formula & space group & system & theory & remark & direction-averaged hole mass m_h (harmonic mean) [m0] \\
\hline
C₈H₁₆N₂O₈S₂ & P1̄, triclinic & under an applied pressure of 6 GPa & rVV10 & doubtful: the cell isn't fully relaxed & 5.125 \\